bare anatase TiO2(101), ordered monolayer of the thiol C6HF5S (R-SH → RS* + H*, R = pentafluorophenyl, H* on a surface anion) / r²SCAN+rVV10 on rev-vdW-DF2 geometries (remark: this kind of calculation missed its lab check) / packing density with the lowest energy per molecule (out of 2.07, 2.58 and 3.45) 2.58 molecules/nm²